crystal, space group, system, method, remark, top optical phonon [cm⁻¹]
AuC2N3, "Cmcm, orthorhombic", biaxially strained by -1.2% in the (001) plane, r2SCAN+D3(BJ), without LO-TO splitting, 2438
Cd3Zn3S2Te4, "Cm, monoclinic", -, PET-OMAD-S (machine-learned potential), without LO-TO splitting, 278